- thermal ALD of Pt on Pt(111) from Pt(CH3)3Cp, then NH3, then H2, doses: 10 Pa for 2 s then 100 Pa for 10 s then 100 Pa for 10 s, with 5 s purges: a mean-field microkinetic model on r²SCAN+rVV10//rev-vdW-DF2 (worse than guessing on published processes) (remark: this model missed its lab check; the precursor already loosens a ligand as it lands; the model has no sink for the precursor's carbon, so any that stays limits growth; no growth of Pt; that may be false, as this functional puts deposition too far uphill) net growth per cycle of platinum at a deposition temperature of 100 °C 0.15 atoms/nm²